Calculated properties

crystal	space group	theory	result	experiment
NaSn	#141	DFT-r2SCAN	calculated density 4.49 g/cm3; signed distance to the hull of all other phases (positive above) 89 meV atom⁻¹; cohesive energy 2.34 eV/atom; DOS at the Fermi level 0.30 per eV per atom	-
Ag₂SmO₄	#88	DFT-PBE	ΔEf -1.29 eV/atom	-
LaCoO₃	#2	r²SCAN+U	calculated density 7.11 g/cm3; signed distance to the hull of all other phases (positive above) -29 meV atom⁻¹	LaCoO3 (perovskite, R-3c): density = 7.3 g/cm³ (from unit-cell volume)
pyrite-type SiP₂	#205	DFT-r2SCAN	B0 120 GPa	SiP2 (phase not stated): bulk modulus = 128.4 GPa (298 K)